Relaxed structures from a DFT study of these cases:
- N on O's site with added H near the interface of amorphous Al2O3 on β-Ga2O3(-201)
- N on O's site near the interface of amorphous Al2O3 on β-Ga2O3(-201)

They can include metastable forms and reference structures, such as a clean host or a free molecule. Learned potentials proposed many of the starting structures, and made any amorphous part.

A periodic cell (Al48Ga60NO161, net moment 1 μB), relaxed in HSE06:
270
Lattice="10.5862 0 0 0.3246 10.5813 0 0 0 25.3893" pbc="T T T"
Al 0.459 9.941 0.023
Ga 5.966 8.69 0.111
Ga 3.67 6.664 0.212
Ga 9.871 2.259 0.347
Ga 7.83 0.151 0.418
Ga 1.681 4.241 0.434
O 3.369 4.861 0.813
O 5.442 6.948 0.767
O 7.602 9.083 1.022
O 0.982 2.675 1.073
O 0.393 5.521 1.065
O 4.759 9.958 1.101
O 9.591 0.472 1.17
O 3.879 1.913 1.236
O 6.203 4.02 1.156
O 8.388 6.137 1.163
O 6.648 1.437 1.26
O 2.608 7.695 1.287
O 10.484 8.497 1.313
O 1.843 10.431 1.316
O 8.813 3.389 1.414
Ga 6.447 5.894 2.007
Ga 4.334 3.767 2.077
Ga 2.07 1.607 2.227
Ga 1.035 7.194 2.244
Ga 8.685 8.033 2.18
Ga 3.211 9.281 2.159
Ga 5.063 0.798 2.411
Ga 7.265 2.905 2.475
Ga 9.374 4.952 2.474
Ga 10.839 10.114 2.624
O 2.755 3.22 3.15
O 4.931 5.319 3.109
O 7.11 7.37 3.138
O 3.312 0.392 3.296
O 5.5 2.529 3.331
O 9.889 6.719 3.26
O 7.663 4.641 3.358
O 2.071 6.034 3.426
O 4.285 8.19 3.414
O 1.482 8.836 3.405
O 9.247 9.461 3.44
O 0.615 1.087 3.473
O 6.449 10.26 3.506
O 8.319 1.772 3.599
O 10.518 3.935 3.567
Ga 3.781 6.5 3.951
Ga 5.982 8.54 4.009
Ga 10.002 2.273 4.145
Ga 1.655 4.363 4.066
Ga 7.786 0.109 4.152
Ga 9.761 6.875 5.134
Ga 3.202 0.518 5.156
Ga 5.38 2.648 5.19
Ga 7.562 4.768 5.207
Ga 1.39 8.948 5.245
O 4.901 0.96 5.716
O 7.075 3.083 5.748
O 9.266 5.203 5.728
O 0.857 7.273 5.734
O 3.075 9.428 5.742
O 4.23 3.836 5.948
O 1.499 4.484 5.931
O 3.674 6.601 5.858
O 8.616 8.051 5.948
O 5.869 8.706 5.893
O 7.687 0.259 5.993
O 2.069 1.71 5.965
O 9.873 2.392 5.994
O 6.418 5.959 5.953
O 10.803 10.159 5.973
Ga 4.853 5.385 6.939
Ga 4.105 8.352 6.939
Ga 0.511 1.129 6.974
Ga 8.108 2.028 7.007
Ga 2.678 3.252 6.972
Ga 10.288 4.14 6.993
Ga 1.902 6.23 6.956
Ga 7.056 7.494 6.956
Ga 9.242 9.583 6.975
Ga 6.261 10.486 6.979
O 2.53 7.78 7.944
O 9.331 0.765 7.976
O 6.551 1.458 8.011
O 0.914 2.901 7.994
O 8.72 3.571 8.019
O 3.106 5.025 7.987
O 0.345 5.663 7.994
O 5.28 7.128 7.975
O 7.463 9.236 7.988
O 4.715 9.898 7.968
O 1.55 0.055 8.207
O 3.719 2.186 8.203
O 5.892 4.325 8.207
O 8.092 6.431 8.21
O 10.283 8.518 8.21
Ga 3.24 0.504 8.765
Ga 5.391 2.656 8.783
Ga 7.57 4.779 8.797
Ga 9.784 6.852 8.796
Ga 1.39 8.956 8.772
Ga 9.241 0.867 9.825
Ga 5.18 7.246 9.845
Ga 0.792 3.037 9.858
Ga 2.99 5.146 9.86
Ga 7.358 9.361 9.856
O 0.344 1.334 10.386
O 2.495 3.464 10.397
O 4.68 5.581 10.431
O 6.868 7.683 10.415
O 9.063 9.774 10.394
O 3.134 0.628 10.624
O 5.289 2.775 10.646
O 10.243 4.246 10.64
O 4.013 8.424 10.624
O 1.27 9.079 10.631
O 6.18 10.544 10.617
N 8.074 2.08 10.675
O 7.472 4.905 10.664
O 1.842 6.333 10.671
O 9.678 6.982 10.661
Ga 1.364 0.274 11.63
Ga 6.456 1.512 11.646
Ga 4.642 9.968 11.622
Ga 3.532 2.413 11.661
Ga 8.677 3.686 11.666
Ga 5.701 4.531 11.725
Ga 0.272 5.764 11.684
Ga 7.889 6.636 11.709
Ga 2.463 7.866 11.664
Ga 10.092 8.728 11.668
O 1.986 1.811 12.63
O 10.706 10.289 12.617
O 4.737 1.179 12.714
O 4.117 3.964 12.657
O 6.32 6.083 12.696
O 8.525 8.178 12.658
O 2.879 9.609 12.669
O 7.526 0.447 12.844
O 9.714 2.574 12.837
O 6.912 3.332 12.761
O 9.117 5.416 12.772
O 0.685 7.537 12.788
O 5.682 8.916 12.844
O 1.296 4.679 12.864
O 3.463 6.846 12.96
Ga 9.224 0.896 13.359
Ga 0.822 2.998 13.392
Ga 7.368 9.353 13.418
Ga 2.963 5.152 13.463
Ga 5.16 7.276 13.472
Al 2.794 9.735 14.439
Al 4.671 1.216 14.521
Al 6.883 3.39 14.547
Al 9.141 5.496 14.599
Al 0.561 7.646 14.604
O 4.449 10.16 14.941
O 6.297 1.764 15.005
O 1.297 0.245 15.145
O 8.547 3.878 15.081
O 0.188 5.98 15.118
O 9.087 0.98 15.192
O 0.737 2.906 15.218
O 5.664 4.537 15.225
O 2.161 8.242 15.161
O 2.877 5.043 15.27
O 8.017 6.678 15.32
O 5.343 7.379 15.315
O 7.267 9.493 15.258
O 3.528 2.311 15.364
O 9.986 8.759 15.403
Al 6.438 6.077 15.928
Al 1.856 1.711 16.008
Al 7.309 0.677 16.116
Al 4.061 3.901 16.112
Al 9.646 2.734 16.212
Al 5.567 9.058 16.166
Al 10.498 10.358 16.179
Al 8.459 8.298 16.43
Al 1.367 5.165 16.452
Al 2.336 8.32 16.965
O 5.642 0.127 17.06
O 0.109 1.375 17.124
O 7.974 2.261 17.064
O 10.493 4.174 17.185
O 8.719 10.209 17.239
O 1.502 6.793 17.346
O 6.751 8.081 17.339
O 3.948 9.051 17.254
O 2.663 4.193 17.439
O 6.928 5.253 17.399
O 2.603 1.034 17.545
O 1.037 9.464 17.454
O 5.096 3.521 17.676
O 9.308 7.197 17.708
Al 4.091 0.139 17.912
Al 6.976 3.406 18.086
Al 1.077 0.431 18.285
Al 8.207 5.949 18.363
Al 3.817 4.122 18.735
Al 0.326 7.422 18.691
Al 7.789 0.538 18.82
Al 10.217 4.108 18.914
O 8.466 4.259 18.974
Al 6.627 8.272 19.112
O 6.623 1.917 19.166
O 10.697 5.748 19.557
O 2.104 7.91 19.625
O 4.363 0.445 19.661
O 4.171 5.567 19.673
O 7.478 6.807 19.722
O 4.922 8.344 19.71
O 7.544 9.632 19.706
O 9.133 0.686 19.896
O 0.454 2.877 19.861
O 10.303 8.587 19.922
O 1.157 0.179 19.954
O 3.479 2.942 20.005
Al 3.607 7.181 20.12
Al 5.212 2.067 20.276
Al 1.929 3.068 20.819
Al 1.229 9.109 20.841
Al 4.41 9.715 20.791
Al 10.518 1.276 20.903
Al 9.056 9.606 20.864
O 5.802 3.719 20.974
Al 5.024 5.3 21.345
Al 0.317 5.819 21.305
Al 7.982 6.496 21.395
O 1.657 4.659 21.668
O 9.232 5.236 21.838
O 4.089 6.866 21.803
O 2.911 9.429 21.762
O 8.645 8.03 21.919
O 10.595 10.241 21.918
O 5.401 1.474 21.972
O 1.56 1.827 21.955
O 0.899 7.317 22.002
O 6.404 6.242 22.076
O 5.535 9.323 22.081
O 9.485 2.208 22.242
O 8.14 10.536 22.329
Al 6.155 0.068 22.747
Al 5.6 3.134 22.76
O 4.282 4.41 22.768
Al 5.48 7.649 22.82
Al 8.881 3.734 22.902
Al 9.259 0.644 23.213
Al 2.64 4.761 23.166
O 7.184 3.694 23.492
Al 3.1 9.412 23.551
Al 1.727 1.722 23.676
Al 0.972 7.372 23.731
Al 8.621 8.303 23.663
O 6.913 7.975 23.981
O 3.045 0.534 24.099
O 2.047 3.412 24.145
O 2.19 6.135 24.211
O 9.858 7.047 24.238
O 4.263 8.163 24.183
O 1.524 8.952 24.26
O 0.231 1.028 24.358
O 5.264 2.416 24.405
O 9.737 4.152 24.412
O 9.414 9.729 24.403
O 6.185 10.499 24.499
O 8.255 1.672 24.682
Al 4.481 0.971 25.142
Al 6.811 2.874 25.144
Al 9.578 5.664 25.295

A periodic cell (Al48Ga60NO161, charge -1), relaxed in HSE06:
270
Lattice="10.5862 0 0 0.3246 10.5813 0 0 0 25.3893" pbc="T T T"
Al 0.464 9.936 0.023
Ga 5.969 8.685 0.112
Ga 3.676 6.654 0.22
Ga 7.833 0.148 0.418
Ga 9.874 2.251 0.352
Ga 1.689 4.233 0.443
O 3.378 4.851 0.811
O 5.45 6.939 0.761
O 7.612 9.074 1.009
O 0.989 2.662 1.065
O 0.406 5.516 1.06
O 4.766 9.952 1.097
O 9.596 0.465 1.165
O 3.886 1.906 1.238
O 6.206 4.017 1.161
O 8.396 6.132 1.163
O 6.652 1.436 1.254
O 2.612 7.691 1.283
O 10.493 8.491 1.305
O 1.849 10.423 1.31
O 8.81 3.388 1.403
Ga 6.449 5.887 2.017
Ga 4.34 3.76 2.089
Ga 2.076 1.598 2.228
Ga 8.692 8.025 2.177
Ga 3.217 9.273 2.166
Ga 1.043 7.188 2.252
Ga 5.066 0.792 2.422
Ga 7.269 2.9 2.486
Ga 9.374 4.947 2.485
Ga 10.847 10.104 2.623
O 2.757 3.214 3.143
O 4.933 5.315 3.11
O 7.114 7.365 3.131
O 3.313 0.38 3.292
O 5.505 2.522 3.336
O 9.899 6.716 3.254
O 7.667 4.635 3.364
O 2.084 6.021 3.42
O 4.296 8.175 3.407
O 1.49 8.828 3.404
O 9.254 9.45 3.428
O 0.623 1.078 3.464
O 10.532 3.918 3.547
O 6.464 10.242 3.489
O 8.335 1.754 3.578
Ga 3.788 6.491 3.972
Ga 5.989 8.53 4.019
Ga 10.011 2.26 4.148
Ga 1.661 4.355 4.074
Ga 7.796 0.097 4.152
Ga 9.768 6.876 5.138
Ga 3.197 0.506 5.161
Ga 5.392 2.63 5.212
Ga 7.576 4.753 5.228
Ga 1.394 8.939 5.254
O 4.906 0.931 5.681
O 7.097 3.057 5.727
O 9.291 5.193 5.692
O 0.874 7.257 5.718
O 3.087 9.406 5.726
O 1.516 4.474 5.932
O 3.684 6.587 5.87
O 5.875 8.684 5.894
O 7.695 0.233 5.981
O 2.077 1.702 5.972
O 9.893 2.379 5.983
O 4.243 3.826 5.957
O 6.423 5.942 5.963
O 8.62 8.038 5.955
O 10.808 10.15 5.968
Ga 0.505 1.123 6.992
Ga 8.117 2.015 7.032
Ga 2.699 3.235 6.998
Ga 10.309 4.138 6.978
Ga 4.873 5.361 6.976
Ga 1.912 6.223 6.967
Ga 7.07 7.468 6.983
Ga 4.107 8.337 6.951
Ga 9.243 9.585 6.992
Ga 6.259 10.462 6.963
O 6.524 1.432 7.94
O 2.524 7.781 7.943
O 9.332 0.758 7.978
O 0.931 2.898 7.991
O 8.742 3.593 7.95
O 3.116 5.018 8
O 0.353 5.663 7.984
O 5.281 7.114 7.989
O 7.461 9.213 7.987
O 4.71 9.886 7.956
O 1.562 0.047 8.197
O 3.758 2.178 8.214
O 5.917 4.295 8.229
O 8.096 6.388 8.223
O 10.286 8.501 8.199
Ga 3.25 0.503 8.767
Ga 5.451 2.62 8.838
Ga 9.78 6.838 8.8
Ga 1.381 8.961 8.776
Ga 7.6 4.714 8.854
Ga 9.142 0.956 9.866
Ga 0.779 3.032 9.86
Ga 2.985 5.139 9.88
Ga 5.181 7.243 9.867
Ga 7.357 9.36 9.859
O 0.311 1.337 10.375
O 2.475 3.464 10.41
O 6.864 7.69 10.431
O 9.055 9.793 10.383
N 7.94 2.189 10.485
O 4.673 5.581 10.452
O 3.108 0.622 10.621
O 10.227 4.253 10.623
O 4.007 8.425 10.636
O 1.261 9.084 10.63
O 6.159 10.542 10.595
O 5.217 2.78 10.677
O 7.467 4.96 10.699
O 1.833 6.329 10.683
O 9.682 6.998 10.658
Ga 1.339 0.285 11.612
Ga 6.523 1.527 11.554
Ga 8.638 3.583 11.56
Ga 4.633 9.991 11.631
Ga 3.528 2.413 11.673
Ga 0.239 5.762 11.694
Ga 7.888 6.626 11.731
Ga 2.448 7.872 11.667
Ga 10.075 8.745 11.652
Ga 5.695 4.529 11.75
O 1.966 1.814 12.631
O 10.689 10.302 12.617
O 4.71 1.162 12.713
O 4.101 3.969 12.686
O 6.307 6.09 12.729
O 8.516 8.193 12.657
O 2.863 9.616 12.67
O 6.894 3.35 12.768
O 9.133 5.46 12.789
O 0.681 7.556 12.788
O 7.489 0.458 12.855
O 9.693 2.606 12.85
O 1.281 4.689 12.874
O 5.663 8.925 12.857
O 3.445 6.858 12.977
Ga 9.192 0.92 13.323
Ga 0.804 3.006 13.384
Ga 7.353 9.362 13.409
Ga 2.947 5.161 13.465
Ga 5.144 7.285 13.476
Al 2.789 9.742 14.432
Al 4.668 1.22 14.504
Al 6.879 3.395 14.537
Al 9.142 5.502 14.593
Al 0.556 7.654 14.592
O 6.288 1.773 15.018
O 4.44 10.168 14.958
O 8.537 3.889 15.1
O 0.188 5.992 15.132
O 1.292 0.245 15.154
O 9.08 0.989 15.178
O 0.734 2.909 15.219
O 5.658 4.538 15.235
O 2.157 8.249 15.161
O 2.87 5.051 15.277
O 8.017 6.682 15.333
O 5.336 7.384 15.326
O 7.261 9.495 15.26
O 3.526 2.313 15.366
O 9.985 8.763 15.403
Al 6.434 6.078 15.921
Al 1.856 1.717 16.001
Al 7.312 0.677 16.101
Al 4.058 3.905 16.105
Al 9.643 2.735 16.202
Al 5.566 9.064 16.166
Al 10.497 10.367 16.161
Al 1.364 5.173 16.449
Al 8.457 8.302 16.42
Al 2.335 8.326 16.957
O 5.646 0.126 17.074
O 0.102 1.376 17.123
O 7.978 2.252 17.083
O 10.495 4.178 17.186
O 8.72 10.211 17.232
O 6.754 8.087 17.343
O 3.944 9.053 17.265
O 2.66 4.199 17.444
O 6.917 5.26 17.403
O 1.509 6.799 17.357
O 2.599 1.039 17.546
O 1.032 9.461 17.457
O 5.094 3.521 17.681
O 9.309 7.204 17.711
Al 4.088 0.145 17.908
Al 6.973 3.412 18.082
Al 1.072 0.43 18.277
Al 8.2 5.96 18.356
Al 3.816 4.127 18.733
Al 0.325 7.433 18.685
Al 7.792 0.557 18.799
Al 10.215 4.119 18.91
O 8.465 4.272 18.973
Al 6.632 8.287 19.108
O 6.623 1.929 19.174
O 10.701 5.757 19.558
O 2.108 7.918 19.639
O 4.36 0.453 19.662
O 4.174 5.571 19.676
O 7.479 6.819 19.721
O 4.927 8.35 19.714
O 7.548 9.648 19.701
O 1.157 0.189 19.95
O 9.133 0.697 19.889
O 0.451 2.889 19.866
O 10.304 8.595 19.923
O 3.481 2.951 20.01
Al 3.613 7.188 20.119
Al 5.212 2.074 20.278
Al 1.929 3.075 20.82
Al 1.231 9.119 20.838
Al 4.412 9.722 20.79
Al 10.516 1.285 20.897
Al 9.055 9.619 20.856
O 5.804 3.724 20.982
Al 5.026 5.305 21.347
Al 0.32 5.824 21.304
Al 7.984 6.503 21.39
O 1.659 4.664 21.672
O 9.232 5.241 21.836
O 4.093 6.872 21.803
O 2.914 9.439 21.764
O 8.646 8.037 21.918
O 10.597 10.25 21.912
O 5.4 1.479 21.974
O 1.563 1.833 21.955
O 0.899 7.319 22.006
O 6.407 6.246 22.074
O 5.54 9.329 22.079
O 9.487 2.214 22.24
O 8.143 10.547 22.324
Al 6.159 0.074 22.746
Al 5.603 3.138 22.766
O 4.286 4.417 22.774
Al 5.484 7.655 22.818
Al 8.884 3.739 22.901
Al 9.263 0.647 23.212
Al 2.643 4.763 23.169
O 7.188 3.696 23.497
Al 3.106 9.415 23.553
Al 1.732 1.723 23.677
Al 0.977 7.372 23.734
Al 8.627 8.3 23.664
O 6.917 7.975 23.978
O 3.052 0.537 24.1
O 2.052 3.412 24.146
O 2.199 6.139 24.211
O 9.863 7.044 24.239
O 4.271 8.168 24.18
O 1.529 8.953 24.256
O 0.236 1.026 24.354
O 5.271 2.416 24.409
O 9.744 4.156 24.405
O 9.421 9.727 24.395
O 6.192 10.5 24.496
O 8.261 1.668 24.678
Al 4.49 0.968 25.148
Al 6.819 2.872 25.154
Al 9.588 5.66 25.299

A periodic cell (Al48Ga60NO161, charge +4, net moment 1 μB), relaxed in HSE06:
270
Lattice="10.5862 0 0 0.3246 10.5813 0 0 0 25.3893" pbc="T T T"
Al 0.451 9.942 0.002
Ga 5.956 8.677 0.114
Ga 3.665 6.654 0.189
Ga 9.877 2.256 0.321
Ga 7.824 0.132 0.41
Ga 1.691 4.222 0.436
O 3.373 4.851 0.814
O 5.431 6.939 0.773
O 7.598 9.066 1.033
O 0.99 2.654 1.073
O 0.395 5.498 1.071
O 4.768 9.941 1.108
O 9.591 0.458 1.161
O 3.893 1.9 1.239
O 6.217 3.998 1.156
O 8.388 6.099 1.158
O 6.66 1.412 1.28
O 2.607 7.675 1.276
O 10.478 8.484 1.309
O 1.852 10.417 1.298
O 8.842 3.352 1.444
Ga 6.454 5.868 1.963
Ga 4.341 3.755 2.061
Ga 3.213 9.262 2.124
Ga 2.095 1.586 2.2
Ga 1.039 7.168 2.213
Ga 8.701 8.012 2.16
Ga 5.083 0.779 2.395
Ga 7.278 2.885 2.463
Ga 9.383 4.938 2.466
Ga 10.852 10.089 2.597
O 4.953 5.294 3.109
O 7.139 7.324 3.122
O 2.778 3.198 3.155
O 3.344 0.374 3.295
O 5.528 2.501 3.35
O 9.895 6.709 3.254
O 7.688 4.595 3.377
O 2.071 6.036 3.435
O 4.281 8.183 3.409
O 1.497 8.816 3.383
O 0.655 1.05 3.462
O 9.264 9.444 3.463
O 10.538 3.95 3.572
O 6.448 10.251 3.552
O 8.321 1.781 3.657
Ga 3.792 6.483 3.902
Ga 5.999 8.498 3.914
Ga 10.048 2.263 4.037
Ga 1.68 4.355 4.036
Ga 7.802 0.101 4.127
Ga 3.245 0.488 5.128
Ga 9.776 6.872 5.109
Ga 5.407 2.626 5.182
Ga 7.6 4.732 5.198
Ga 1.417 8.926 5.202
O 4.935 0.95 5.785
O 9.286 5.209 5.754
O 3.682 6.586 5.85
O 0.855 7.28 5.761
O 5.891 8.613 5.838
O 3.088 9.419 5.762
O 9.993 2.385 5.919
O 7.079 3.062 5.854
O 1.53 4.483 5.927
O 7.65 0.312 6.031
O 2.147 1.691 5.971
O 4.267 3.813 5.959
O 6.454 5.915 5.955
O 8.629 8.041 5.975
O 10.836 10.137 5.96
Ga 8.35 2.05 6.798
Ga 6.233 10.236 6.755
Ga 0.611 1.09 6.917
Ga 2.706 3.247 6.947
Ga 4.87 5.385 6.889
Ga 1.927 6.218 6.927
Ga 4.088 8.298 6.926
Ga 9.286 9.552 6.95
Ga 10.373 4.165 6.961
Ga 7.09 7.415 6.951
O 9.369 0.749 7.885
O 4.765 9.867 7.948
O 0.955 2.886 7.982
O 8.809 3.536 7.984
O 3.146 4.989 7.991
O 0.398 5.658 8.032
O 5.306 7.117 7.956
O 2.56 7.736 7.973
O 7.459 9.307 7.988
O 1.583 0.05 8.234
O 3.805 2.15 8.187
O 5.95 4.349 8.195
O 8.126 6.42 8.242
O 10.299 8.542 8.249
Ga 3.298 0.468 8.774
Ga 7.661 4.74 8.784
Ga 9.823 6.856 8.806
Ga 1.437 8.933 8.775
O 6.961 1.849 8.915
Ga 5.127 3 9.005
Ga 9.377 0.679 9.698
Ga 0.751 3.078 9.834
Ga 2.922 5.192 9.846
Ga 5.144 7.227 9.82
N 7.61 1.733 9.943
Ga 7.291 9.362 9.859
O 0.268 1.385 10.405
O 2.474 3.483 10.378
O 4.655 5.545 10.396
O 6.834 7.675 10.396
O 9.01 9.763 10.409
O 5.814 0.002 10.641
O 3.112 0.641 10.631
O 3.986 8.421 10.602
O 1.248 9.108 10.633
O 10.184 4.256 10.665
O 7.471 4.782 10.661
O 1.804 6.379 10.658
O 9.647 6.991 10.679
O 5.216 2.82 10.794
Ga 1.346 0.276 11.629
Ga 4.587 9.95 11.629
Ga 3.435 2.463 11.738
Ga 0.275 5.812 11.691
Ga 7.861 6.714 11.713
Ga 2.446 7.888 11.686
Ga 10.082 8.732 11.698
Ga 6.284 1.523 11.832
Ga 5.638 4.57 11.775
Ga 8.679 3.901 11.873
O 1.904 1.829 12.62
O 10.682 10.309 12.6
O 9.653 2.568 12.734
O 6.942 3.272 12.734
O 4.074 3.996 12.714
O 6.311 6.095 12.675
O 8.497 8.224 12.66
O 2.866 9.618 12.679
O 7.516 0.469 12.759
O 4.647 1.196 12.775
O 9.091 5.498 12.822
O 0.676 7.551 12.798
O 5.665 8.922 12.83
O 1.265 4.693 12.851
O 3.458 6.85 12.944
Ga 9.201 0.902 13.352
Ga 0.752 3.024 13.384
Ga 7.335 9.387 13.431
Ga 2.913 5.188 13.511
Ga 5.143 7.289 13.494
Al 2.789 9.741 14.463
Al 4.631 1.226 14.588
Al 6.882 3.389 14.59
Al 0.561 7.663 14.634
Al 9.134 5.542 14.671
O 6.281 1.756 14.97
O 8.555 3.896 15.04
O 4.442 10.163 14.969
O 1.283 0.265 15.131
O 0.19 5.997 15.132
O 9.061 0.972 15.169
O 0.683 2.908 15.192
O 5.665 4.549 15.22
O 2.162 8.25 15.176
O 2.859 5.075 15.302
O 7.995 6.713 15.337
O 5.332 7.391 15.322
O 7.249 9.53 15.257
O 3.495 2.34 15.373
O 9.972 8.774 15.406
Al 1.827 1.738 16.006
Al 6.423 6.097 15.958
Al 7.313 0.697 16.092
Al 4.043 3.919 16.136
Al 9.633 2.766 16.229
Al 5.558 9.065 16.195
Al 10.514 10.369 16.156
Al 1.364 5.191 16.494
Al 8.454 8.301 16.451
O 7.934 2.301 17.004
Al 2.334 8.331 16.992
O 5.665 0.149 17.103
O 0.093 1.396 17.107
O 10.483 4.188 17.192
O 8.7 10.225 17.248
O 3.947 9.07 17.269
O 6.932 5.258 17.406
O 1.486 6.812 17.364
O 6.737 8.094 17.351
O 1.036 9.492 17.44
O 2.599 1.054 17.538
O 2.651 4.195 17.452
O 5.092 3.522 17.684
O 9.294 7.202 17.714
Al 4.084 0.156 17.926
Al 6.97 3.415 18.095
Al 1.081 0.458 18.257
Al 8.211 5.941 18.385
Al 3.809 4.125 18.749
Al 0.301 7.429 18.708
Al 7.634 0.453 18.752
Al 10.21 4.113 18.931
O 8.458 4.242 18.977
Al 6.593 8.235 19.134
O 6.634 1.897 19.182
O 10.66 5.764 19.568
O 2.057 7.932 19.625
O 4.348 0.446 19.669
O 4.138 5.577 19.675
O 7.47 6.792 19.741
O 4.893 8.338 19.719
O 7.544 9.597 19.731
O 9.091 0.831 19.825
O 1.004 0.203 19.927
O 0.453 2.894 19.885
O 10.239 8.621 19.919
O 3.47 2.937 20.007
Al 3.563 7.186 20.134
Al 5.194 2.074 20.29
Al 1.936 3.099 20.833
Al 4.392 9.713 20.8
Al 1.18 9.097 20.859
Al 10.57 1.326 20.983
O 5.789 3.721 20.958
Al 8.986 9.476 20.966
Al 4.991 5.298 21.342
Al 0.294 5.819 21.318
Al 7.946 6.446 21.418
O 1.643 4.675 21.678
O 2.868 9.454 21.742
O 4.049 6.866 21.811
O 9.217 5.214 21.85
O 10.531 10.25 21.889
O 5.384 1.474 21.975
O 1.551 1.831 21.955
O 0.859 7.34 21.994
O 8.614 7.976 21.971
O 6.364 6.229 22.084
O 5.505 9.316 22.096
O 9.445 2.188 22.209
O 8.108 10.539 22.282
Al 6.128 0.065 22.751
Al 5.584 3.135 22.758
O 4.263 4.396 22.757
Al 5.449 7.636 22.83
Al 8.863 3.72 22.901
Al 9.213 0.631 23.215
Al 2.632 4.763 23.172
O 7.172 3.688 23.485
Al 3.086 9.407 23.541
Al 1.728 1.717 23.687
Al 0.963 7.366 23.731
Al 8.601 8.24 23.726
O 6.887 7.949 23.997
O 3.039 0.525 24.096
O 2.04 3.406 24.143
O 2.177 6.133 24.212
O 4.241 8.156 24.188
O 1.504 8.953 24.243
O 0.213 1.021 24.335
O 9.857 7.01 24.253
O 5.255 2.41 24.405
O 9.73 4.097 24.419
O 9.385 9.71 24.388
O 6.192 10.493 24.506
O 8.24 1.655 24.668
Al 4.477 0.964 25.13
Al 6.805 2.863 25.126
Al 9.583 5.617 25.294
